First-principles data

carbon dioxide (CO2) (Fm-3m, #225); HISS (remark: doubtful: it includes the strain energy of another functional's geometry); ΔE (vs. R-3c phase): 4666 meV per atom